Calculated properties

PET-OMat-S (machine-learned potential) predicts that ScAlSb2 (P3m1) has a formation energy from the elements of -0.2 eV per atom.

BLYP gives Ni₂AuGe (nickel gold germanide) (Fm-3m, cubic) a formation energy from the elements of 0.1 eV per atom.

r²SCAN gives Pb₃SnTi₂O₉ (lead tin titanium oxide) (P4/mmm, tetragonal) (remark: doubtful: it includes the strain energy of another functional's geometry) a formation energy from the elements of -2.2 eV per atom.

PBE+U gives Eu₃AlSb₃ (europium aluminum antimonide) (Cmce, orthorhombic) a formation energy from the elements of -0.9 eV per atom.

r²SCAN gives Pb₄MgS₃Se₂ (Cm, monoclinic) a formation energy from the elements of -0.8 eV per atom.

PBE predicts that Mn₂Hg₂SeTe₃ (P3m1, trigonal) has a formation energy from the elements of -0.2 eV per atom.

PBE gives TaSbO₅ (P2/m, monoclinic) a formation energy from the elements of -2.0 eV per atom.

PET-OMAD-S (machine-learned potential) gives ScGa₂Al₃N₆ (scandium gallium aluminum nitride) (P3m1, trigonal) a formation energy from the elements of -1.2 eV per atom.

PET-OMAD-S (machine-learned potential) predicts that RuCdPSb (R3m, rhombohedral) has a formation energy from the elements of 0.1 eV per atom.

PBEsol predicts that Ga4NPAs2 (Aem2) has a formation energy from the elements of -0.3 eV per atom.

MACE-MPA-0 (machine-learned potential) gives intermetallic Co₂TiAg (Pmm2, orthorhombic) a formation energy from the elements of 0.2 eV per atom.

LDA gives SrCaSn₂O₆ (strontium calcium tin oxide) (Imm2, orthorhombic) a formation energy from the elements of -2.6 eV per atom.

r2SCAN+rVV10 gives YOI (yttrium oxyiodide) (P4/nmm, tetragonal) (remark: doubtful: it includes the strain energy of another functional's geometry) a formation energy from the elements of -3.2 eV per atom.

PBE predicts that MoReS4 (P-6m2) (remark: doubtful: it includes the strain energy of another functional's geometry) has a formation energy from the elements of -0.6 eV per atom.

PET-MAD-S 1.6 (machine-learned potential) predicts that LiAgCl₂ (lithium silver chloride) (R-3m, rhombohedral) has a formation energy from the elements of -1.4 eV per atom.

PBEsol predicts that intermetallic CeLaFe₂Pb₂ (P4mm, tetragonal) (remark: doubtful) has a formation energy from the elements of -0.1 eV per atom.

vdW-DF-C09 predicts that GeSi3O8 (R3m) (remark: doubtful: it includes the strain energy of another functional's geometry) has a formation energy from the elements of -2.3 eV per atom.

LDA gives Sb₂SeTe₂ (Cm, monoclinic) (remark: doubtful: it includes the strain energy of another functional's geometry) a formation energy from the elements of -0.1 eV per atom.

PBE gives NbPO5 (Cc) (remark: doubtful: the cell's symmetry or starting geometry may have kept it from a lower structure) a formation energy from the elements of -2.2 eV per atom.

AM05 predicts that Ag₂PdSnO₄ (silver palladium tin oxide) (I-4m2, tetragonal) has a formation energy from the elements of -0.6 eV per atom.

PW91 predicts that Ga₄InP₂Sb₃ (R3m, rhombohedral) (remark: doubtful: it includes the strain energy of another functional's geometry) has a formation energy from the elements of -0.2 eV per atom.

MACE-MPA-0 (machine-learned potential) gives ScPb₂BiO₆ (scandium lead bismuth oxide) (Fm-3m, cubic) a formation energy from the elements of -1.7 eV per atom.

PBE predicts that PbAu₄GeP₄ (Amm2, orthorhombic) has a formation energy from the elements of -0.1 eV per atom.

LDA predicts that Zn3SiS (P3m1) (remark: doubtful: it includes the strain energy of another functional's geometry) has a formation energy from the elements of -0.1 eV per atom.